Simulation summary

Q: What does r2SCAN+rVV10 give for tetragonal barium trisulfide (100) on a monoclinic aluminum niobate (001) substrate?
A: The ideal work of separation (W_sep) is 0.51 J m⁻², the shortest interatomic distance across the interface is 2.45 angstrom and the interface dipole is 0.40 eV.

Task: estimate the r2SCAN+rVV10 result for orthorhombic perovskite SRO(010) on a tetragonal copper tungsten sulfide (001) substrate (remark: this method failed a lab check: work of separation).
Answer: ideal work of separation (W_sep) 1.26 J m⁻²